Calculated properties

HSE06 predicts that Pb$_{3}$Ge$_{3}$S$_{2}$Se$_{4}$ (space group P-3m1) has a computed energy gap of 0.4 eV.

MN12-SX predicts that Ir$_{2}$PbB$_{2}$ (iridium lead boride) (space group I4/mmm) has a computed energy gap of 0.0 eV.

HISS gives NiZr$_{2}$GeSi (space group C2/m) (under biaxial strain of +1.2% in the (001) plane) a computed energy gap of 0.0 eV.

HISS predicts that Au$_{5}$Zn$_{4}$Ge (gold zinc germanide) (space group P4/mmm) has a computed energy gap of 0.0 eV.

HSE06 predicts that copper germanium selenide (Cu$_{2}$GeSe$_{3}$) (space group Cmc2$_{1}$) (under biaxial strain of -1% in the (010) plane) has a computed energy gap of 1.0 eV. When unstrained Cu2GeSe3 (diamond type) is measured, the band gap is 0.8 eV.

HSE06 predicts that Ga$_{4}$CdSb$_{4}$Se (space group R3m) (under biaxial strain of +1.6% in the (0001) plane) has a computed energy gap of 0.7 eV.

MS1 gives SnS (space group P63mc) (at 1.5 GPa) a computed energy gap of 0.9 eV. When SnS (orthorhombic, Pnma) at ambient pressure is measured, the band gap is 1.1 eV (approximate).

HSE06 gives SC16 gallium(III) arsenide (+2.4% biaxial (001) strain at constant perpendicular cell length) a computed energy gap of 0.0 eV. Experimentally, unstrained GaAs (sphalerite, F-43m) has a band gap of 1.42 eV (298 K).